1. Ir(111) (clean surface), surface Ir atom (bonded to 9 Ir, and to Si of the adsorbate; 0.1 Å above the adsorbate-free surface's top heavy atom; one of 3 alike) beside reacted Si2Cl6 (split into Cl2Si (on Ir), Cl3Si (on Ir) and Cl (on Ir)), adsorbate coverage of 0.98 per nm²: PBEsol ΔSCF on r2SCAN+rVV10 geometries (remark: its lab check passed, but had no case like this; other products may be lower) core-level Ir 4f7/2 binding energy (from the Fermi level, calibrated to one measured line) 60.46 eV, core-level Ir 4f7/2 binding-energy shift (relative to the substrate's own line) -0.34 eV